Computed values

Formula	Symmetry	Case	Functional	Workfunction [eV]
Nb2Ru6B(111) surface	Fm-3m	-	DFT (r2SCAN)	5.0
Y3BeGe2(100) surface	Pnma	-	r²SCAN+rVV10	3.6
TiB	Pnma	(112) surface	DFT (r2SCAN)	3.8
TiW7(111) surface	P4/mmm	-	DFT (r2SCAN)	4.2
C40 TaGe2(0001) surface	-	-	DFT (PBEsol)	4.4
D023 MnPd3(112) surface	I4/mmm	-	DFT (r2SCAN)	4.6
NbCuSi(112) surface	Pnma	-	DFT (r2SCAN)	4.7
SrIn2Bi2	P63/mmc	(0001) surface	r²SCAN+rVV10	4.2
Sc6SiSe5(10-1) surface	C2/m	-	DFT (r2SCAN)	3.1
VPtAl(11-24) surface	P6_3/mmc	-	DFT (r2SCAN)	4.4
Nb4Cr2Si5	Ibam	(110) surface, no spin	DFT (PBEsol)	4.9
YCu2Si2(102) surface	I4/mmm	-	DFT (PBEsol)	3.7
Sc5ZrN4(11-2) surface	C2/m	-	DFT (r2SCAN)	2.6
Zr3O	R-3c	(01-12) surface	DFT (r2SCAN)	3.6
ReOs3(221) surface	Pm-3m	-	DFT (r2SCAN)	4.8
Dy5AuTl4(110) surface	P4/mmm	-	DFT (r2SCAN)	3.6